{"formula": "corundum-type Ga2O3", "xc": "G0W0 with spin-orbit coupling", "calculated energy band gap [eV]": 5.22, "lab value": "band gap 5.1 eV (α, corundum)"}
{"formula": "Hf4C3N", "sg": "R-3m", "xc": "r²SCAN", "calculated energy band gap [eV]": 0.00}
{"formula": "layered hexagonal MgMoN2", "xc": "HSE06", "calculated energy band gap [eV]": 1.25}
{"formula": "Mo2Be3B2", "sg": "#12", "xc": "r²SCAN", "calculated energy band gap [eV]": 0.00}
{"formula": "B4C", "sg": "#5", "xc": "DD-r²SCANH", "calculated energy band gap [eV]": 4.14, "lab value": "B4C (icosahedral, R-3m): band gap 2.0 eV"}
{"formula": "Be2HfF8", "sg": "#142", "xc": "G0W0 with spin-orbit coupling", "calculated energy band gap [eV]": 11.99}
{"formula": "Rb3LuNb2O8", "sg": "#164", "xc": "G0W0 with spin-orbit coupling", "calculated energy band gap [eV]": 6.82}
{"formula": "CdIn3GeN5", "sg": "#20", "xc": "r²SCAN", "calculated energy band gap [eV]": 0.18}
{"formula": "Sc3MnO", "sg": "#221", "xc": "r²SCAN", "calculated energy band gap [eV]": 0.00}
{"formula": "tetragonal WO3", "sg": "#129", "xc": "r²SCAN", "calculated energy band gap [eV]": 0.94, "lab value": "WO3 (P21/c): band gap 2.75 eV"}
{"formula": "Al13Ti3O21", "sg": "#147", "xc": "r²SCAN", "calculated energy band gap [eV]": 0.00}
{"formula": "NaSi2N3", "sg": "#144", "xc": "GW (G0W0 from r²SCAN)", "calculated energy band gap [eV]": 5.21}
{"formula": "Cd3Te2Se", "sg": "Cc", "xc": "HSE06", "calculated energy band gap [eV]": 1.46}
{"formula": "Cd3GeO5", "sg": "#4", "xc": "HSE06", "calculated energy band gap [eV]": 2.04}
{"formula": "ordered Ga0.875Al0.125Sb", "sg": "#216", "xc": "HSE06", "calculated energy band gap [eV]": 0.93}
{"formula": "CoNi", "sg": "#51", "xc": "PBEsol", "calculated energy band gap [eV]": 0.00}